| Compound | System | Functional | Remark | Result |
|---|---|---|---|---|
| amorphous HfO$_{2}$ surface bearing 6.7 OH groups per nm² | reaction [C4H9S]* + HfCpCl3 → Cl* + [C4H9S]Hf(C5H5)Cl2 (HfCpCl3 = trichloro(cyclopentadienyl)hafnium) at a full inhibitor layer of butanethiol (bound by BuSH + OH* → C4H9S* + H2O; 3.3 per nm²), 1.19 nm² cell, gas at 10 Pa | transition-state theory on rev-vdW-DF2//r2SCAN+rVV10 | not checked against measurements; from a constrained structure, not a true saddle; one patch of a glass that a learned potential made; the constraint may raise the top; the products lie above the transition state; with estimated vibrations | Arrhenius E$_{a}$ of the reaction from the adsorbed state at 250 °C 1.18 eV; lg(k/s⁻¹) for the reaction starting from the adsorbed state, 250 °C 1.8; log10 γ (γ = reaction probability per collision) at 250 °C -6.0 |
| TiN (100), bare | reaction Ru(tmm)(CO)3 → Ru(tmm)(CO)2* + CO* (Ru(tmm)(CO)3 = tricarbonyl(trimethylenemethane)ruthenium) at a full inhibitor layer of diethyl disulfide (bound by Et2S2 → 2 C2H5S*; 2.8 per nm²), 1.78 nm² cell, gas at 10 Pa | transition-state theory on rev-vdW-DF2//r2SCAN+rVV10 | not checked against measurements; its electronic state is in doubt; with estimated vibrations | Arrhenius E$_{a}$ of the reaction from the adsorbed state at 250 °C 2.43 eV; lg(k/s⁻¹) for the reaction starting from the adsorbed state, 250 °C -12.1; log10 of the forward turnover frequency in s⁻¹ at 250 °C, neglecting the reverse reaction -22.7 |
| pristine W(110) | reaction MoF6 → MoF5* + F* at a full inhibitor layer of butanethiol (bound by BuSH → C4H9S* + ½ H2; 6.1 per nm²), less one molecule per cell,, 1.48 nm² cell, gas at 10 Pa | transition-state theory on r2SCAN+rVV10 | not checked against measurements; an unconfirmed saddle; the inhibitors move aside, over an unknown barrier; the reference layer relaxed to a lower form; with estimated vibrations | Arrhenius E$_{a}$ of the reaction from the adsorbed state at 400 °C 0.33 eV; lg(A/s⁻¹) for the forward reaction of the adsorbed reactant, T = 400 °C 13.2; lg(k/s⁻¹) for the reaction starting from the adsorbed state, 400 °C 10.8; log10(k_−1/s⁻¹) for the reverse step at 400 °C 6.3; log10 of the forward turnover frequency in s⁻¹ at 400 °C, neglecting the reverse reaction 4.1 |
| pristine Co(0001) | reaction CoCp(CO)2 → Co(C5H5)(CO)* + CO* (CoCp(CO)2 = dicarbonyl(cyclopentadienyl)cobalt) at a full inhibitor layer of (dimethylamino)trimethylsilane (bound by SiMe3(NMe2) → SiC5H14N* + ½ H2; 2.0 per nm²), less one molecule per cell,, 1.47 nm² cell, gas at 10 Pa | transition-state theory on r2SCAN+rVV10 | not checked against measurements; with estimated vibrations | Arrhenius E$_{a}$ of the reaction from the adsorbed state at 250 °C 0.13 eV; lg(A/s⁻¹) for the forward reaction of the adsorbed reactant, T = 250 °C 13.1; lg(k/s⁻¹) for the reaction starting from the adsorbed state, 250 °C 11.9; log10(k_−1/s⁻¹) for the reverse step at 250 °C 8.7; log10 of the forward turnover frequency in s⁻¹ at 250 °C, neglecting the reverse reaction 4.2 |